RbW2MoO8 (P-3m1)
functional: r2SCAN+U
volume: 18.5 Å³ per atom

Dy3Ga5 (Pnma)
functional: r²SCAN
volume: 20.8 Å³ per atom